Nb₄N₃ (I4/mmm), Cr diffusion via vacancies, on Nb's site, paired with a vacancy of Nb, rich limits set by the pure elements or spontaneous vacancies, ignoring other compounds by DFT (r2SCAN) (remark: this method missed its lab check; diffusion in real samples may be far faster) => Q with thermal equilibrium vacancies (Nb-rich limit) 4.94 eV, Q with thermal equilibrium vacancies (N-rich limit) 3.31 eV
ScAl (Pm-3m), Ge migration by the vacancy mechanism, on Al's site, paired with a vacancy of Al, rich limits set by the pure elements or spontaneous vacancies, ignoring other compounds by DFT (r2SCAN) (remark: this method missed its lab check; the whole cell distorts, so it may depend on the cell's size; an upper bound; diffusion in real samples may be far faster) => Q with thermal equilibrium vacancies (Sc-rich limit) 2.91 eV, Q with thermal equilibrium vacancies (Al-rich limit) 3.89 eV
HfC (Fm3̄m), Os diffusion via vacancies, on Hf's site, paired with a vacancy of Hf, rich limits set by the pure elements or spontaneous vacancies, ignoring other compounds by DFT (r2SCAN) (remark: this method missed its lab check; a lower path may be missing; diffusion in real samples may be far faster) => Q with thermal equilibrium vacancies (Hf-rich limit) 12.24 eV, Q with thermal equilibrium vacancies (C-rich limit) 10.79 eV
NiSi₂ (Fm3̄m), Al diffusion via vacancies, on Si's site, paired with a vacancy of Si, rich limits set by the pure elements or spontaneous vacancies, ignoring other compounds by optB86b-vdW on r2SCAN geometries (remark: the same calculation in r2SCAN missed its lab check; an upper bound; diffusion in real samples may be far faster) => Q with thermal equilibrium vacancies (Ni-rich limit) 1.36 eV, Q with thermal equilibrium vacancies (Si-rich limit) 1.85 eV
ZrB₂ (P6/mmm), Re diffusion via vacancies, on Zr's site, paired with a vacancy of Zr, rich limits set by the pure elements or spontaneous vacancies, ignoring other compounds by DFT (r2SCAN) (remark: this method missed its lab check; may not be converged with the cell's size; diffusion in real samples may be far faster) => Q with thermal equilibrium vacancies (Zr-rich limit) 10.10 eV, Q with thermal equilibrium vacancies (B-rich limit) 6.90 eV
Zr (P6₃/mmc), Ir diffusion via vacancies, on Zr's site, paired with a vacancy of Zr by optB86b-vdW on r2SCAN geometries (remark: the same calculation in r2SCAN missed its lab check on differences between solutes) => activation energy for diffusion including vacancy formation, thermal equilibrium vacancies 2.89 eV, Q at fixed vacancy concentration 0.73 eV
Re (P6₃/mmc), Pt diffusion via vacancies, on Re's site, paired with a vacancy of Re by optB86b-vdW on r2SCAN geometries (remark: the same calculation in r2SCAN missed its lab check on differences between solutes) => activation energy for diffusion including vacancy formation, thermal equilibrium vacancies 5.37 eV, Q at fixed vacancy concentration 2.03 eV
Ti₂N (P4₂/mnm), Pd diffusion via vacancies, on Ti's site, paired with a vacancy of Ti, rich limits set by the pure elements or spontaneous vacancies, ignoring other compounds by RPBE on r2SCAN geometries (remark: the same calculation in r2SCAN missed its lab check; diffusion in real samples may be far faster) => Q with thermal equilibrium vacancies (Ti-rich limit) 5.10 eV, Q with thermal equilibrium vacancies (N-rich limit) 3.33 eV
TaSi₂ (P6₂22), Os diffusion via vacancies, on Ta's site, paired with a vacancy of Ta, rich limits set by the pure elements or spontaneous vacancies, ignoring other compounds by DFT (r2SCAN) (remark: this method missed its lab check; an upper bound; diffusion in real samples may be far faster) => Q with thermal equilibrium vacancies (Ta-rich limit) 9.01 eV, Q with thermal equilibrium vacancies (Si-rich limit) 7.63 eV
HfB₂ (P6/mmm), Zn diffusion via vacancies, on Hf's site, paired with a vacancy of Hf, rich limits set by the pure elements or spontaneous vacancies, ignoring other compounds by DFT (r2SCAN) (remark: this method missed its lab check; may not be converged with the cell's size; an upper bound; diffusion in real samples may be far faster) => Q with thermal equilibrium vacancies (Hf-rich limit) 9.72 eV, Q with thermal equilibrium vacancies (B-rich limit) 6.51 eV
WC (P-6m2), Pt migration by the vacancy mechanism, on C's site, paired with a vacancy of C, rich limits set by the pure elements or spontaneous vacancies, ignoring other compounds by PBEsol on r2SCAN geometries (remark: the same calculation in r2SCAN missed its lab check; an upper bound; diffusion in real samples may be far faster) => Q with thermal equilibrium vacancies (W-rich limit) 4.96 eV, Q with thermal equilibrium vacancies (C-rich limit) 5.45 eV
Ni₂Al₃ (P3̄m1), Pt diffusion via vacancies, on Al's site, paired with a vacancy of Al, rich limits set by the pure elements or spontaneous vacancies, ignoring other compounds by PBEsol on r2SCAN geometries (remark: the same calculation in r2SCAN missed its lab check; an upper bound; diffusion in real samples may be far faster) => Q with thermal equilibrium vacancies (Ni-rich limit) 3.02 eV, Q with thermal equilibrium vacancies (Al-rich limit) 4.05 eV